Computed values

GeO2 (germania) (I41/amd, tetragonal) was studied in DFT-PBEsol, where its energy relative to the rutile structure equals 73.03 meV/atom.
Within PET-OMAD-S (machine-learned potential), TiO2 (titanium dioxide) (P3121, trigonal) is found to have an energy relative to the rutile structure of 99.75 meV/atom.